- tetragonal Ca<sub>2</sub>Ni<sub>4</sub>ZnP<sub>3</sub> (P-4m2): HSE06 N(E) within ~0.4 eV of E<sub>F</sub> 0.352 states/eV per atom
- tetragonal TiNi<sub>5</sub>Cu<sub>2</sub> (I4/mmm), (100) slab, 3.6 Å thick film: LDA N(E) within ~0.2 eV of E<sub>F</sub> 1.103 states/eV per atom
- TaCaNO2 (I4/mcm): r2SCAN CBM effective mass 0.37 m_e
- Ir5Rh2Co7 (P3m1), Pt substituting for Co (site 6 of 7), 14.3% Pt: PBEsol+DMFT largest local d moment surviving at long times in the paramagnet 1.302 μ_B, maximum short-time (τ = 0) d-shell moment 1.830 μ_B
- YRh2Ga2, (100) film, about 8 Å thick (on the ordered crystal's own axes), with Zn for the outermost Ga: PBEsol N(E) within ~0.2 eV of E<sub>F</sub> 0.490 states/eV per atom
- monoclinic PdAuAg<sub>4</sub> (C2/m): PET-OMat-S (machine-learned potential) ΔH<sub>f</sub> -0.08 eV atom⁻¹
- orthorhombic BaRu<sub>2</sub>Ge<sub>2</sub> (Fddd): GAM (remark: doubtful: it includes the strain energy of another functional's geometry) ΔH<sub>f</sub> -0.20 eV atom⁻¹
- monoclinic molybdenum diarsenide (C2/m), (010) slab, 4.9 Å thick film: PET-OMat-S (machine-learned potential) surface energy σ 1.31 J/m2
- hexagonal Ir<sub>3</sub>Rh (P6<sub>3</sub>/mmc), (0001) slab, 6.6 Å thick film: WC (remark: doubtful: it includes the strain energy of another functional's geometry) surface energy σ 2.62 J/m2
- hexagonal TbGa<sub>2</sub> (P6/mmm): HISS N(E) within ~0.2 eV of E<sub>F</sub> 0.346 states/eV per atom, spin polarization near the Fermi level -14.87 %, max. atomic spin moment m<sub>s</sub> 6.120 μ_B
- tetragonal ordered In<sub>0.4</sub>Ga<sub>0.2</sub>Al<sub>0.4</sub>Sb (I-4m2), (100) slab, 6.7 Å thick film: r2SCAN surface energy σ 0.57 J/m2
- 1T-zirconium(IV) telluride (P-3m1), Cr<sub>Zr</sub> defect, site fraction 1/9: LDA N(E) within ~0.4 eV of E<sub>F</sub> 0.331 states/eV per atom, spin polarization near the Fermi level 8.85 %, total magnetization of the cell 2.628 μ_B, max. atomic spin moment m<sub>s</sub> 2.829 μ_B
- Sc2InGaO6 (R-3): PBEsol (remark: doubtful) harmonic mean of the directional hole effective masses 2.582 m_e
- cubic ordered Ta<sub>0.5</sub>Nb<sub>0.5</sub>W<sub>0.5</sub>Mo<sub>0.5</sub> (F-43m), V<sub>Mo</sub> (q = 0) defect, 32-atom supercell, elemental reference states: r2SCAN formation energy E<sub>f</sub> 3.31 eV
- trigonal ordered NbW<sub>0.5</sub>Mo<sub>0.5</sub>Se<sub>4</sub> (P3m1): rMS-RPBEl N(E) within ~0.4 eV of E<sub>F</sub> 0.385 states/eV per atom
- rocksalt gallium monophosphide, (001) slab, 5.1 Å thick film: PBEsol+D3(BJ) (remark: doubtful: it includes the strain energy of another functional's geometry) surface energy σ 0.91 J/m2; vs lab value: GaP (F-43m): surface energy = 1.5 J/m² (single crystal, (110) face, indentation bend fracture)
- orthorhombic Ca<sub>2</sub>PtPd<sub>3</sub>Ga<sub>4</sub> (C222), Zn<sub>Ga</sub> defect (site 2 of 3), site fraction 1/12: PBEsol energy of substitution 0.34 eV
- hexagonal Y<sub>3</sub>CoAlS<sub>7</sub> (P6<sub>3</sub>): HSE06 (remark: doubtful: the k-points may have missed a band edge, or a crossing of bands) theoretical largest energy gap near the Fermi level 1.144 eV, theoretical energy gap between occupied and unoccupied states 1.144 eV
- tetragonal Sc<sub>2</sub>ZrIr<sub>9</sub> (P4/mmm), Ir<sub>Sc</sub> (q = 0) defect, calculated in a cell of 24 atoms: PBEsol N(E) within ~0.4 eV of E<sub>F</sub> 0.762 states/eV per atom
- monoclinic Ti<sub>4</sub>CoBi<sub>2</sub> (C2/c), V<sub>Co</sub> (q = 0) defect, 28-atom supercell, elemental reference states: LDA (remark: doubtful: it includes the strain energy of another functional's geometry) formation energy E<sub>f</sub> 3.30 eV
- tetragonal ordered SnSi<sub>1.5</sub>Ge<sub>1.5</sub>C (I-4m2), Pb<sub>Si</sub> defect (next to 4 C), site fraction 1/15: r²SCAN+SOC (remark: doubtful: it includes the strain energy of another functional's geometry) energy of substitution 0.33 eV
- Ru5Pt4 (I4/mmm), (001) surface, 3.8 Å film: HSE06 theoretical bandgap energy 0.00 eV
- trigonal NbTi<sub>2</sub>SiC<sub>4</sub> (P3m1), Ge<sub>C</sub> defect (next to 3 Si and 1 Ti), site fraction 1/16: r2SCAN N(E) within ~0.4 eV of E<sub>F</sub> 0.322 states/eV per atom
- CaY3Bi4 (P2/c): PBEsol K<sub>0</sub> 52 GPa